First-principles data

- amorphous SiO2 film surface with an areal OH density of 4.1/nm², reaction O-[C4H12NSi]* + Ta(NMe2)5 → O-Ta(NMe2)4* + [C4H12NSi]NMe2 (Ta(NMe2)5 = pentakis(dimethylamido)tantalum) at a full inhibitor layer of bis(dimethylamino)dimethylsilane (bound by SiMe2(NMe2)2 + H* → SiC4H12N* + C2H7N; 2.1 per nm²), less one molecule per cell,, surface cell area 1.45 nm²: HSE06-D3(BJ)//r2SCAN+rVV10 (remark: not checked against measurements; from a constrained structure, not a true saddle; one patch of a glass that a learned potential made; the reference layer relaxed to a lower form; the slab has a lower form) ΔE_TS (vs. separated reactants) 1.10 eV, surface reaction barrier starting from the adsorbed state 2.07 eV